[r2SCAN molecular dynamics] pristine Pt(111), one impact of a neutral 6.8 eV Xe atom, incident at 30° from the normal, on a line that passes 0.83 Å from Pt at the top and 1.94 Å from Pt at the top, slab at 0 K, at the moment of the greatest force on the projectile (remark: one trajectory, not a mean): net force on the projectile = 14.7 eV/Å, r_NN(projectile–Pt) = 2.11 Å, projectile depth d below the host's uppermost atom (d < 0 above it) = -1.76 Å, projectile kinetic energy E_k = 1.41 eV
[r2SCAN molecular dynamics] pristine Mo(110), one impact of a neutral 15 eV Ar atom, incident along the normal, on a line that passes 0.87 Å from Mo at the top and 0.84 Å from Mo 2.1 Å below the top, slab at 0 K, at the moment of the greatest force on the projectile (remark: one trajectory, not a mean): net force on the projectile = 31.4 eV/Å, r_NN(projectile–Mo) = 1.72 Å, projectile depth d below the host's uppermost atom (d < 0 above it) = -1.35 Å, projectile kinetic energy E_k = 3.50 eV
[r2SCAN molecular dynamics] pristine W(100), one impact of a neutral 8 eV He atom, incident along the normal, on a line that passes 1.87 Å from W at the top and 1.94 Å from W at the top, slab at 0 K, at the moment of the greatest force on the projectile (remark: one trajectory, not a mean): net force on the projectile = 17.4 eV/Å, r_NN(projectile–W) = 1.36 Å, projectile depth d below the host's uppermost atom (d < 0 above it) = 0.19 Å, projectile kinetic energy E_k = 0.32 eV
[r2SCAN molecular dynamics] NH₂/NH-terminated amorphous Si₃N₄ after structural rearrangement, one impact of a neutral 25 eV Ar atom, incident along the normal, aimed at a point 0.1 Å from the highest Si atom, on a line that passes 0.60 Å from H 0.7 Å above the top and 0.66 Å from N at the top, slab at 0 K, at the moment of the greatest force on the projectile (remark: one trajectory, not a mean; a learned potential made the glass): net force on the projectile = 18.4 eV/Å, r_NN(projectile–N) = 1.78 Å, projectile depth d below the host's uppermost atom (d < 0 above it) = -1.30 Å
[r2SCAN molecular dynamics] bare Si(100)-p(2×2) surface with asymmetric dimers, one impact of a neutral 12 eV He atom, incident along the normal, on a line that passes 1.79 Å from Si at the top and 0.84 Å from Si 1.4 Å below the top, slab at 0 K, at the moment of the greatest force on the projectile (remark: one trajectory, not a mean): net force on the projectile = 10.0 eV/Å, r_NN(projectile–Si) = 1.32 Å, projectile depth d below the host's uppermost atom (d < 0 above it) = 1.15 Å, projectile kinetic energy E_k = 4.42 eV
[r2SCAN molecular dynamics] MoS₂ in the monolayer limit, one impact of a neutral 25 eV H atom, incident along the normal, aimed at a point 0.1 Å from the highest Mo atom, on a line that passes 1.77 Å from S at the top and 1.80 Å from S at the top, slab at 0 K, at the moment of the greatest force on the projectile (remark: one trajectory, not a mean): net force on the projectile = 123.0 eV/Å, r_NN(projectile–Mo) = 0.80 Å, projectile depth d below the host's uppermost atom (d < 0 above it) = 0.77 Å, projectile kinetic energy E_k = 0.45 eV
[r2SCAN molecular dynamics] bare Ru(0001), one impact of a neutral 25 eV Cl atom, incident along the normal, aimed at a point 0.1 Å from the highest Ru atom, on a line that passes 0.10 Å from Ru at the top and 1.48 Å from Ru 2.0 Å below the top, slab at 0 K, at the moment of the greatest force on the projectile (remark: one trajectory, not a mean): net force on the projectile = 90.6 eV/Å, r_NN(projectile–Ru) = 1.39 Å, projectile depth d below the host's uppermost atom (d < 0 above it) = -1.32 Å, projectile kinetic energy E_k = 1.57 eV
[r2SCAN molecular dynamics] rearranged form of amorphous SiO2 with F, one impact of a neutral 25 eV Ar atom, incident along the normal, on a line that passes 0.56 Å from F 1.4 Å below the top and 0.92 Å from Si 2.3 Å below the top, slab at 0 K, at the moment of the greatest force on the projectile (remark: one trajectory, not a mean; a learned potential made the glass): net force on the projectile = 26.9 eV/Å, r_NN(projectile–F) = 1.61 Å, projectile depth d below the host's uppermost atom (d < 0 above it) = 0.12 Å
[r2SCAN molecular dynamics] graphite(0001), one impact of a neutral 14 eV Ar atom, incident at 45° from the normal, on a line that passes 1.90 Å from C at the top and 1.47 Å from C at the top, slab at 0 K, at the moment of the greatest force on the projectile (remark: one trajectory, not a mean): net force on the projectile = 12.2 eV/Å, r_NN(projectile–C) = 2.09 Å, projectile depth d below the host's uppermost atom (d < 0 above it) = -1.63 Å, projectile kinetic energy E_k = 6.79 eV